{"compound": "S6 Sn1 Ta2 W1", "space_group": "P6_322", "method": "r2SCAN+rVV10", "magnetization M [Bohr magnetons per atom]": 0.00}